Compound & Space group & Method & Result & lab value \\
\hline
trigonal WNa$_{3}$Sb$_{3}$Te$_{2}$O$_{18}$ & P3, No. 143 & r²SCAN+rVV10 & density 5.94 g/cm³; energy above competing phases 36 meV/atom; cohesive energy 4.49 eV/atom & - \\
diaspore (AlO(OH)) & Pnma & r²SCAN & density 3.38 g/cm³; energy above competing phases -21 meV/atom; cohesive energy 5.40 eV/atom & density = 3.4 g/cm³ (diaspore, specific gravity) \\
NbTcN & P4/nmm & r²SCAN & density 9.44 g/cm³; energy above competing phases 23 meV/atom; cohesive energy 6.70 eV/atom; states at Fermi level 0.47 per eV per atom & - \\
WMo2O6 & P42nm & r²SCAN+U & density 7.46 g/cm³; energy above competing phases 8 meV/atom; states at Fermi level 0.01 per eV per atom & - \\